Calculated properties

## NbRu3Ge2 in P4/mmm, (110) surface, 4.2 Å film
PBEsol results
work function: 4.67 eV

## rhombohedral Pt2AgCu4(11-20) surface in R3m, 6.7 Å film
r²SCAN+D3(BJ) results
work function: 4.57 eV

## tetragonal TmAu2(001) surface in I4/mmm, 9.0 Å film
r²SCAN results
work function: 4.44 eV

## hexagonal IrAl3(0001) surface in P6_3/mmc, 3.9 Å film
HSE06 results
work function: 3.17 eV

## tetragonal WPtNi(110) surface in I4mm, 5.8 Å film
vdW-DF-C09 results
work function: 4.76 eV

## tetragonal MnAg3S4(100) surface in I-42m, 14.0 Å film
LDA results
work function: 5.66 eV

## rhombohedral YHfP2(11-20) surface in R-3m, 7.6 Å film
PBEsol results
work function: 3.82 eV

## monoclinic Mg2B(100) surface in C2/m, 10.8 Å film
optB86b-vdW results
work function: 3.64 eV

## monoclinic Y2Cu2Ga(010) surface in C2/c, 10.8 Å film
PBEsol results
work function: 3.41 eV

## HfZrTa2Se8, neutral Se monovacancy (next to 1 Ta and 2 Zr) in a sheet, 36-atom cell
r²SCAN results
remark: doubtful
work function: 5.00 eV

## tetragonal Cs2TcBr4I2(100) surface in I4/mmm, 3.9 Å film
r²SCAN results
work function: 5.45 eV

## Zr2TaFe in P4mm, (110) surface, 10.9 Å film
r²SCAN results
work function: 4.02 eV

## tetragonal CaAu2GaAl(100) surface in P4/nmm, 4.3 Å film
r²SCAN results
work function: 3.81 eV

## tetragonal ordered Ta0.625Nb0.375(110) surface in P4/mmm, 11.6 Å film
HSE06 results
work function: 4.81 eV

## tetragonal RuNi4Al5(110) surface in P4/mmm, 4.1 Å film
r²SCAN+rVV10 results
work function: 4.89 eV

## TaWS3Se, N dopant on a S site (site 1 of 3) in a sheet, 1 in 18
PBEsol results
remark: doubtful
work function: 5.57 eV